scandium-substituted rock-salt MgO with 2 Mg vacancies, 4 Sc for Mg per 16 formula units, lowest arrangement found, stress-free, space group C2/m, pseudocubic axes a ≤ b ≤ c by r²SCAN+rVV10 (remark: this method missed its lab check) => soft-mode frequency (E ∥ a) 377 cm^-1, polar soft-mode frequency ω_SM along b 377 cm^-1, soft TO mode frequency for E ∥ c 214 cm^-1, soft-mode fraction of the ionic dielectric tensor component ε_ion,aa 0.12, Δε_soft/ε_ion along b 0.12, soft-mode share of the c-axis lattice permittivity 0.17